{"compound": "HgZnSn2Sb4", "space_group": "Aem2", "method": "MACE-MPA-0 (machine-learned potential)", "cell volume per atom [Å^3/atom]": 34.1}
{"compound": "Ti3ZrO8", "space_group": "P-42m", "method": "GW (G0W0@HSE06)", "theoretical VBM–CBM gap [eV]": 4.27}
{"compound": "Al4CN2Se", "space_group": "I-42m, #121", "method": "SevenNet-l3i5 (machine-learned potential)", "arithmetic mean of the Voigt and Reuss shear moduli [GPa]": 60.52, "Young's modulus (Voigt–Reuss–Hill average) [GPa]": 158.0, "elastic stiffness coefficient c11 [GPa]": 177.6, "elastic stiffness coefficient c12 [GPa]": 97.38, "elastic stiffness coefficient c13 [GPa]": 120.0, "elastic stiffness coefficient c33 [GPa]": 198.2}
{"compound": "Ga2Mn3Ni3", "space_group": "Pmmm, #47", "method": "MACE-MPA-0 (machine-learned potential)", "remark": "not the ground state; doubtful: it relaxed to a cell whose proportions differ from the given one's by over 8%", "enthalpy of formation [eV per atom]": -0.20}